With r²SCAN + transition-state theory with r²SCAN vibrations, we obtain for hafnium disilicide (HfSi2) in Cmcm (stoichiometric crystal) (remark: this method missed its lab check on diffusion in compounds; a lower path may exist) a diffusion activation energy Q of Hf in the c direction at 300 °C (net atomic transport, not tracer) of 3.88 eV, a lg D of Hf parallel to c at 100 °C, mass-transport diffusivity rather than tracer diffusivity, D in cm² s⁻¹ of -53.3, a lg D of Hf parallel to c at 300 °C, mass-transport diffusivity rather than tracer diffusivity, D in cm² s⁻¹ of -35.0, a lg D of Hf parallel to c at 400 °C, mass-transport diffusivity rather than tracer diffusivity, D in cm² s⁻¹ of -29.9, a pre-exponential factor of the net-transport (non-tracer) diffusion coefficient of Hf along the c axis of 0.1 cm²/s and a c-axis diffusion activation volume of Hf for net transport, not tracer diffusion of 1.45 atomic volumes.

Calculations on HfSi in Pnma (stoichiometric crystal) with RPBE + transition-state theory with r²SCAN vibrations (remark: the same calculation in r2SCAN missed its lab check on diffusion in compounds; a lower path may exist) yield a diffusion activation energy Q of Hf in the c direction at 300 °C (net atomic transport, not tracer) of 5.51 eV, a lg D of Hf parallel to c at 100 °C, mass-transport diffusivity rather than tracer diffusivity, D in cm² s⁻¹ of -74.4, a lg D of Hf parallel to c at 300 °C, mass-transport diffusivity rather than tracer diffusivity, D in cm² s⁻¹ of -48.5 and a lg D of Hf parallel to c at 400 °C, mass-transport diffusivity rather than tracer diffusivity, D in cm² s⁻¹ of -41.3.